Computed values

Formula; Symmetry; Method; Remark; Excess enthalpy over a mechanical mixture of I4/mmm YSc3N4 and I4/mmm YAl3N4 [meV per atom]
YScAl2N4; I-4m2, tetragonal; revPBE; doubtful: it includes the strain energy of another functional's geometry; 11.37